First-principles data

According to r²SCAN, ordered Rb0.25K0.75H (space group I4/mmm, no. 139) has a principal component of the electric field gradient at the rubidium site of 1.60 ×10²¹ V/m², an electric field gradient asymmetry η at the rubidium nucleus of 0.00, an absolute value of the nuclear quadrupole coupling constant of rubidium of 5.15 MHz and a highest NQR transition frequency for Rb of 2.58 MHz. At the r²SCAN level, Rh2PrB2C (space group I4/mmm, no. 139) shows a principal component of the electric field gradient at the carbon site of -2.76 ×10²¹ V/m² and an electric field gradient asymmetry η at the carbon nucleus of 0.00. According to r²SCAN, IrNiCa2N2 (space group Pmmm, no. 47) has a principal component of the electric field gradient at the calcium site of 2.31 ×10²¹ V/m², an electric field gradient asymmetry η at the calcium nucleus of 0.29, an absolute value of the nuclear quadrupole coupling constant of calcium of 2.28 MHz, a highest NQR transition frequency for Ca of 0.484 MHz, a principal component of the electric field gradient at the nickel site of -1.22 ×10²¹ V/m² and an electric field gradient asymmetry η at the nickel nucleus of 0.48. According to r²SCAN, AlMn3C2 (space group P63/mmc, no. 194) has a principal component of the electric field gradient at the aluminum site of -2.72 ×10²¹ V/m², an electric field gradient asymmetry η at the aluminum nucleus of 0.00, an absolute value of the nuclear quadrupole coupling constant of aluminum of 9.65 MHz, a highest NQR transition frequency for Al of 2.89 MHz, a principal component of the electric field gradient at the carbon site of 0.65 ×10²¹ V/m² and an electric field gradient asymmetry η at the carbon nucleus of 0.00. At the r²SCAN level, Ni8Y2P (space group Amm2, no. 38) shows a principal component of the electric field gradient at the yttrium site of 3.15 ×10²¹ V/m², an electric field gradient asymmetry η at the yttrium nucleus of 0.69, a principal component of the electric field gradient at the phosphorus site of -0.53 ×10²¹ V/m² and an electric field gradient asymmetry η at the phosphorus nucleus of 0.38. According to r²SCAN, VK2RbO4 (space group I-42m, no. 121) has a principal component of the electric field gradient at the oxygen site of -1.64 ×10²¹ V/m², an electric field gradient asymmetry η at the oxygen nucleus of 0.69, an absolute value of the nuclear quadrupole coupling constant of oxygen of 1.01 MHz and a highest NQR transition frequency for O of 0.282 MHz. According to r²SCAN, CuPt3Y2Si4 (space group P-4m2, no. 115) has a principal component of the electric field gradient at the yttrium site of 3.14 ×10²¹ V/m², an electric field gradient asymmetry η at the yttrium nucleus of 0.34, a principal component of the electric field gradient at the copper site of -0.58 ×10²¹ V/m², an electric field gradient asymmetry η at the copper nucleus of 0.00, an absolute value of the nuclear quadrupole coupling constant of copper of 3.09 MHz and a highest NQR transition frequency for Cu of 1.54 MHz. At the r²SCAN+rVV10 level, cadmium antimonide (CdSb) (space group Pbca, no. 61) shows a principal component of the electric field gradient at the cadmium site of 10.7 ×10²¹ V/m², an electric field gradient asymmetry η at the cadmium nucleus of 0.77, a principal component of the electric field gradient at the antimony site of 20.5 ×10²¹ V/m², an electric field gradient asymmetry η at the antimony nucleus of 0.28, an absolute value of the nuclear quadrupole coupling constant of antimony of 269 MHz and a highest NQR transition frequency for Sb of 79.4 MHz. At the r²SCAN level, Zr2NpK3S6 (space group C2/m, no. 12) shows a principal component of the electric field gradient at the zirconium site of -1.41 ×10²¹ V/m², an electric field gradient asymmetry η at the zirconium nucleus of 0.41, an absolute value of the nuclear quadrupole coupling constant of zirconium of 6.01 MHz and a highest NQR transition frequency for Zr of 1.75 MHz. At the r²SCAN level, jeremejevite Al6B5O15F3 shows a principal component of the electric field gradient at the aluminum site of 0.73 ×10²¹ V/m², an electric field gradient asymmetry η at the aluminum nucleus of 0.31, an absolute value of the nuclear quadrupole coupling constant of aluminum of 2.61 MHz, a highest NQR transition frequency for Al of 0.767 MHz, a principal component of the electric field gradient at the fluorine site of -6.33 ×10²¹ V/m² and an electric field gradient asymmetry η at the fluorine nucleus of 0.74. At the r²SCAN+U level, FeCuRb2Cl6 (space group Fm-3m, no. 225) shows a principal component of the electric field gradient at the rubidium site of -0.13 ×10²¹ V/m², an electric field gradient asymmetry η at the rubidium nucleus of 0.00, an absolute value of the nuclear quadrupole coupling constant of rubidium of 0.419 MHz, a highest NQR transition frequency for Rb of 0.209 MHz, a principal component of the electric field gradient at the copper site of 1.25 ×10²¹ V/m² and an electric field gradient asymmetry η at the copper nucleus of 0.00. At the r²SCAN level, BiIn3Pt12 (space group P4/mmm, no. 123) shows a principal component of the electric field gradient at the bismuth site of 8.59 ×10²¹ V/m², an electric field gradient asymmetry η at the bismuth nucleus of 0.00, an absolute value of the nuclear quadrupole coupling constant of bismuth of 87.7 MHz and a highest NQR transition frequency for Bi of 14.6 MHz. At the r²SCAN level, MgSrGe2 (space group Pnma, no. 62) shows a principal component of the electric field gradient at the strontium site of -3.09 ×10²¹ V/m², an electric field gradient asymmetry η at the strontium nucleus of 0.67, an absolute value of the nuclear quadrupole coupling constant of strontium of 22.8 MHz, a highest NQR transition frequency for Sr of 3.65 MHz, a principal component of the electric field gradient at the magnesium site of -0.67 ×10²¹ V/m² and an electric field gradient asymmetry η at the magnesium nucleus of 0.58. At the r²SCAN level, AuAcAsH (space group P3m1, no. 156) shows a principal component of the electric field gradient at the hydrogen site of 0.185 ×10²¹ V/m², an electric field gradient asymmetry η at the hydrogen nucleus of 0.00, an absolute value of the nuclear quadrupole coupling constant of hydrogen of 0.013 MHz and a highest NQR transition frequency for H of 0.010 MHz. According to r²SCAN, Sn2Au9Sr3 (space group Immm, no. 71) has a principal component of the electric field gradient at the tin site of -9.58 ×10²¹ V/m² and an electric field gradient asymmetry η at the tin nucleus of 0.63. At the r²SCAN level, Au5Mg (space group C2/m, no. 12) shows a principal component of the electric field gradient at the magnesium site of 0.15 ×10²¹ V/m², an electric field gradient asymmetry η at the magnesium nucleus of 0.59, an absolute value of the nuclear quadrupole coupling constant of magnesium of 0.705 MHz and a highest NQR transition frequency for Mg of 0.200 MHz. At the r²SCAN level, ZnRh2Ni4 (space group C2/m, no. 12) shows a principal component of the electric field gradient at the rhodium site of -2.72 ×10²¹ V/m², an electric field gradient asymmetry η at the rhodium nucleus of 0.45, a principal component of the electric field gradient at the zinc site of 2.65 ×10²¹ V/m², an electric field gradient asymmetry η at the zinc nucleus of 0.19, an absolute value of the nuclear quadrupole coupling constant of zinc of 7.81 MHz and a highest NQR transition frequency for Zn of 2.33 MHz. According to r²SCAN, Fe2CaSiC (space group Cmcm, no. 63) has a principal component of the electric field gradient at the calcium site of 1.42 ×10²¹ V/m², an electric field gradient asymmetry η at the calcium nucleus of 0.49, an absolute value of the nuclear quadrupole coupling constant of calcium of 1.40 MHz, a highest NQR transition frequency for Ca of 0.293 MHz, a principal component of the electric field gradient at the iron site of 3.58 ×10²¹ V/m² and an electric field gradient asymmetry η at the iron nucleus of 0.22. At the r²SCAN level, SnCrNaS4 (space group Pm, no. 6) shows a principal component of the electric field gradient at the sodium site of -0.54 ×10²¹ V/m², an electric field gradient asymmetry η at the sodium nucleus of 0.42, an absolute value of the nuclear quadrupole coupling constant of sodium of 1.35 MHz, a highest NQR transition frequency for Na of 0.693 MHz, a principal component of the electric field gradient at the chromium site of -0.79 ×10²¹ V/m² and an electric field gradient asymmetry η at the chromium nucleus of 0.71. According to r²SCAN, Rb2AsF8 (space group C2/m, no. 12) has a principal component of the electric field gradient at the rubidium site of -4.79 ×10²¹ V/m², an electric field gradient asymmetry η at the rubidium nucleus of 0.65, an absolute value of the nuclear quadrupole coupling constant of rubidium of 15.5 MHz, a highest NQR transition frequency for Rb of 8.26 MHz, a principal component of the electric field gradient at the arsenic site of -2.26 ×10²¹ V/m² and an electric field gradient asymmetry η at the arsenic nucleus of 0.15. According to r²SCAN, Rh3Hf2Mg2 (space group R-3m, no. 166) has a principal component of the electric field gradient at the magnesium site of -1.37 ×10²¹ V/m², an electric field gradient asymmetry η at the magnesium nucleus of 0.00, an absolute value of the nuclear quadrupole coupling constant of magnesium of 6.58 MHz, a highest NQR transition frequency for Mg of 1.97 MHz, a principal component of the electric field gradient at the hafnium site of 20.5 ×10²¹ V/m² and an electric field gradient asymmetry η at the hafnium nucleus of 0.00. According to r²SCAN, ZrCu2BaS4 (space group I222, no. 23) has a principal component of the electric field gradient at the sulfur site of 3.95 ×10²¹ V/m², an electric field gradient asymmetry η at the sulfur nucleus of 0.38, an absolute value of the nuclear quadrupole coupling constant of sulfur of 6.63 MHz and a highest NQR transition frequency for S of 3.39 MHz. At the r²SCAN level, Y2CoCu3Ga4 (space group P-4m2) shows a principal component of the electric field gradient at the yttrium site of 2.10 ×10²¹ V/m², an electric field gradient asymmetry η at the yttrium nucleus of 0.72, a principal component of the electric field gradient at the cobalt site of -0.75 ×10²¹ V/m², an electric field gradient asymmetry η at the cobalt nucleus of 0.00, an absolute value of the nuclear quadrupole coupling constant of cobalt of 7.63 MHz and a highest NQR transition frequency for Co of 1.64 MHz. According to r²SCAN+U, VCaF6 (space group C2/m, no. 12) has a principal component of the electric field gradient at the calcium site of -0.79 ×10²¹ V/m², an electric field gradient asymmetry η at the calcium nucleus of 0.14, an absolute value of the nuclear quadrupole coupling constant of calcium of 0.776 MHz, a highest NQR transition frequency for Ca of 0.166 MHz, a principal component of the electric field gradient at the vanadium site of 11.4 ×10²¹ V/m² and an electric field gradient asymmetry η at the vanadium nucleus of 0.10.